DFT results

HfPt7Ge2 (I4/mmm) by r2SCAN → ε″ (interband, 3 eV) 19, ε″ (interband, 5 eV) 8.9
Sc3NbRh4 (P4/mmm) by r2SCAN → ε″ (interband, 0.5 eV) 79, ε″ (interband, 0.75 eV) 61, ε″ (interband, 1 eV) 30, ε″ (interband, 1.25 eV) 31, ε″ (interband, 1.5 eV) 26, ε″ (interband, 2 eV) 15
CuGa₃Ni₅ (P6₃/mcm) by r2SCAN → ε″ (interband, 0.5 eV) 85, ε″ (interband, 0.75 eV) 47, ε″ (interband, 1 eV) 30, ε″ (interband, 1.25 eV) 23, ε″ (interband, 1.5 eV) 18, ε″ (interband, 2 eV) 10
Ca₂In₃Si₂ (C2/m) by r2SCAN → ε″ (interband, 3 eV) 13, ε″ (interband, 5 eV) 5.3